First-principles data

* PtMnSb [F-43m, no. 216]: r²SCAN magnitude of the Mn spin magnetic moment with spin-orbit coupling 4.11 μ_B, total spin magnetic moment with spin-orbit coupling 4.15 μB per formula unit
* CoHfCl6 [C2/c]: r²SCAN+U+rVV10 magnitude of the Co spin magnetic moment with spin-orbit coupling 2.67 μ_B
* SnCrO4 [Cmmm, no. 65]: r²SCAN magnitude of the Cr spin magnetic moment with spin-orbit coupling 1.85 μ_B, total spin magnetic moment with spin-orbit coupling 2.00 μB per formula unit
* PaCoAgO4 [Imma, no. 74]: r²SCAN+U magnitude of the Co spin magnetic moment with spin-orbit coupling 2.60 μ_B
* FeSrTeO6 [C2, no. 5]: r²SCAN magnitude of the Fe spin magnetic moment with spin-orbit coupling 3.12 μ_B
* MgMnSb2S4Br2 [C2/m]: r²SCAN+rVV10 magnitude of the Mn spin magnetic moment with spin-orbit coupling 4.29 μ_B
* Zr3TeCl7 [P3m1, no. 156]: r²SCAN+rVV10 magnitude of the Zr spin magnetic moment with spin-orbit coupling 0.49 μ_B
* PtGdAs [P6_3/mmc, no. 194]: r²SCAN magnitude of the Gd spin magnetic moment with spin-orbit coupling 7.02 μ_B, total spin magnetic moment with spin-orbit coupling 7.05 μB per formula unit
* Mn2TaHf [P4/mmm, no. 123]: r²SCAN magnitude of the Ta spin magnetic moment with spin-orbit coupling 0.19 μ_B, magnitude of the Mn spin magnetic moment with spin-orbit coupling 0.55 μ_B, total spin magnetic moment with spin-orbit coupling 0.59 μB per formula unit
* SnCeOSe2 [P4/nmm, no. 129]: r²SCAN+rVV10 magnitude of the Ce spin magnetic moment with spin-orbit coupling 0.58 μ_B, total spin magnetic moment with spin-orbit coupling 0.58 μB per formula unit
* Ba2NiOsO6 [Fm-3m]: r²SCAN magnitude of the Ni spin magnetic moment with spin-orbit coupling 1.71 μ_B, magnitude of the Os spin magnetic moment with spin-orbit coupling 0.86 μ_B, total spin magnetic moment with spin-orbit coupling 3.91 μB per formula unit
* WO2 [P4_2/mnm, no. 136]: r²SCAN+U magnitude of the W spin magnetic moment with spin-orbit coupling 0.99 μ_B, total spin magnetic moment with spin-orbit coupling 1.97 μB per formula unit